Computed values

AM05 run on Ti3C2Si in P63/mmc (remark: doubtful: it includes the strain energy of another functional's geometry) finished: enthalpy of formation = -0.92 eV/atom
DFT-PBEsol run on ordered Cd0.2Hg0.8S0.8Te0.2 in R3m, no. 160 finished: enthalpy of formation = -0.25 eV/atom
DFT-PBE run on TaRuIrCo in Pmmm, no. 47 finished: enthalpy of formation = -0.39 eV/atom
MS2 run on Ge2Ga2S5 in P-3m1, no. 164 (remark: doubtful: it includes the strain energy of another functional's geometry) finished: enthalpy of formation = -0.41 eV/atom
DFT-PBE run on Nd2Ni9B6 in P6/mmm, no. 191 finished: enthalpy of formation = -0.33 eV/atom
DFT-PBEsol run on NiZn in R-3m, no. 166 finished: enthalpy of formation = -0.15 eV/atom
DFT-PBEsol run on ordered Sn0.5Ge0.5 in P2, no. 3 finished: enthalpy of formation = 0.09 eV/atom
DFT-PBE run on Ta2NbMn8Al in P3m1, no. 156 finished: enthalpy of formation = -0.21 eV/atom